Within PBEsol, triclinic disodium dimolybdate [P1̄] is found to have a bulk modulus B0 of 46 GPa.